Q: What does r2SCAN meta-GGA give for Au2TiSn (P4/mmm)?
A: The interband contribution to ε2 at 3 eV is 19 and the interband contribution to ε2 at 5 eV is 7.7.